Within AM05, Sr₂Hf₂Pb₂As (strontium hafnium lead arsenide) (space group Cc) is found to have a density of states within about 0.4 eV of the Fermi energy of 0.636 states/eV per atom.

Within DFT (PBEsol), a neutral La vacancy in B1 LaSb (32-site supercell) is found to have a density of states within about 0.4 eV of the Fermi energy of 0.365 states/eV per atom.

A neutral W vacancy (site 2 of 2) in W₂MoCrN₄ (tungsten molybdenum chromium nitride) (space group Cm) (24-site supercell) was studied in r2SCAN meta-GGA, where its density of states within about 0.4 eV of the Fermi energy equals 0.307 states/eV per atom, its spin polarization around the Fermi energy equals 31.12 % and its maximum local spin moment equals 2.151 μB.

An Au-on-Al substitution in TaAl₃ intermetallic (space group Pm-3m) (on 1 of 24 sublattice sites) was studied in DFT (PBE), where its density of states within about 0.4 eV of the Fermi energy equals 0.558 states/eV per atom.

Within WC, a Hf-on-Mo substitution (site 4 of 4) in TiTa₃Mo₄ intermetallic (space group Cmm2) (25% Hf substitution) is found to have a density of states within about 0.4 eV of the Fermi energy of 1.046 states/eV per atom.

Within DFT (PBEsol), an Al-on-Ga substitution in CuGaSe₂ (copper gallium selenide) (space group P3m1) (on 1 of 9 sublattice sites) is found to have a density of states within about 0.4 eV of the Fermi energy of 0.206 states/eV per atom.

A neutral C interstitial in WMo3N4 (space group P-3m1) (32-atom cell) was studied in DFT (PBEsol), where its density of states within about 0.4 eV of the Fermi energy equals 0.388 states/eV per atom.

In₃NAsSb (space group Cm) was studied in LAK, where its density of states within about 0.4 eV of the Fermi energy equals 0.133 states/eV per atom.

A neutral Ru vacancy in LaRu₂Si₂ (lanthanum ruthenium silicide) (space group I4/mmm) (25-site supercell) was studied in rSCAN, where its density of states within about 0.4 eV of the Fermi energy equals 0.523 states/eV per atom.

CoNi₃Si₄ (cobalt nickel silicide) (space group R3) was studied in r2SCAN meta-GGA, where its density of states within about 0.4 eV of the Fermi energy equals 0.307 states/eV per atom.

A neutral Si-on-C antisite in CSi₇ (space group P1) (32-atom supercell, -0.75% in-plane biaxial strain, (001)-oriented in the ordered crystal's frame) was studied in DFT-LDA, where its density of states within about 0.4 eV of the Fermi energy equals 0.064 states/eV per atom.

Within DFT-LDA, FeSe (space group P4/nmm) (remark: doubtful) is found to have a density of states within about 0.4 eV of the Fermi energy of 0.800 states/eV per atom.

N substituting for O (site 4 of 4) in Re3MoO12 (space group P4/mmm) (1 in 24) was studied in WC (remark: doubtful), where its density of states within about 0.4 eV of the Fermi energy equals 0.198 states/eV per atom.

A neutral W vacancy in WNbSe₂Te₂ (space group P3m1) (24-site supercell) was studied in DFT-LDA, where its density of states within about 0.4 eV of the Fermi energy equals 0.684 states/eV per atom.

Within DFT (PBE), Bi substituting for Sn (site 1 of 2) in Au3Ag3Sn2 (space group P-6m2) (25% Bi) (remark: doubtful) is found to have a density of states within about 0.4 eV of the Fermi energy of 0.277 states/eV per atom.

Within r2SCAN meta-GGA, HfNb₂VO₈ (hafnium niobium vanadium oxide) (space group Pmmm) is found to have a density of states within about 0.4 eV of the Fermi energy of 0.310 states/eV per atom, a spin polarization around the Fermi energy of 75.48 % and a maximum local spin moment of 1.938 μB.

Within r2SCAN meta-GGA, TiTaC (titanium tantalum carbide) (space group Imma) is found to have a density of states within about 0.4 eV of the Fermi energy of 0.568 states/eV per atom.

Within DFT (PBEsol), a neutral Al vacancy in B2 AlIr (space group Pm-3m) (64-site supercell) (remark: doubtful) is found to have a density of states within about 0.4 eV of the Fermi energy of 0.154 states/eV per atom.

Within DFT (PBEsol), ordered IrIn₁.₂₅Ga₀.₇₅ (space group P-43m) is found to have a density of states within about 0.4 eV of the Fermi energy of 0.441 states/eV per atom.

Within DFT (PBEsol), Sc₃PbC (scandium lead carbide) (space group P4/mmm) (-1.5% biaxial strain in the (001) plane, indexed on the ordered cell) is found to have a density of states within about 0.4 eV of the Fermi energy of 0.459 states/eV per atom.

A neutral C vacancy (next to 1 Mo and 3 Si) in MoHfSi₂C₄ (space group P3m1) (32-site supercell) was studied in LAK (remark: doubtful), where its density of states within about 0.4 eV of the Fermi energy equals 0.171 states/eV per atom.

Within DFT (PBEsol), AlB2-type ZrB2 (space group P6/mmm) is found to have a density of states within about 0.4 eV of the Fermi energy of 0.090 states/eV per atom.

Within DFT (PBE), a neutral W-on-Mo antisite in ordered W₀.₅Mo₀.₅N (space group Imm2) (32-site supercell) is found to have a density of states within about 0.4 eV of the Fermi energy of 0.546 states/eV per atom.

Within LAK, Ag₃AsS₄ (space group P-43m) (remark: doubtful) is found to have a density of states within about 0.4 eV of the Fermi energy of 0.065 states/eV per atom.

Within DFT-LDA, In2Al4N5P (space group P3m1) is found to have a density of states within about 0.4 eV of the Fermi energy of 0.045 states/eV per atom.

Within SCAN, Nb4NiSi (space group P4/mcc) is found to have a density of states within about 0.4 eV of the Fermi energy of 0.794 states/eV per atom.

Ag₃Au₃In₂ intermetallic (space group Pmm2) was studied in r²SCAN+rVV10, where its density of states within about 0.4 eV of the Fermi energy equals 0.256 states/eV per atom.

Within DFT (PBEsol), a Cl-on-N substitution in Zr₂CN (space group R-3m) (on 1 of 7 sublattice sites) is found to have a density of states within about 0.4 eV of the Fermi energy of 0.264 states/eV per atom.

LiTi2O4 (space group I41/amd) was studied in DFT-LDA, where its density of states within about 0.4 eV of the Fermi energy equals 0.358 states/eV per atom.

A Lu-on-Hf substitution in 1T-HfTe₂ (25% Lu substitution) was studied in revTPSS, where its density of states within about 0.4 eV of the Fermi energy equals 0.245 states/eV per atom.

Within DFT-LDA, an Au-on-Pt substitution in Hf₂IrPtSi₂ (hafnium iridium platinum silicide) (space group Pmc2₁) (on 1 of 4 sublattice sites) is found to have a density of states within about 0.4 eV of the Fermi energy of 0.428 states/eV per atom.

A neutral Te vacancy (next to 3 Ge and 3 Te) in GeSb₂Te₄ (space group R-3m) (28-site supercell) was studied in r2SCAN meta-GGA, where its density of states within about 0.4 eV of the Fermi energy equals 0.455 states/eV per atom.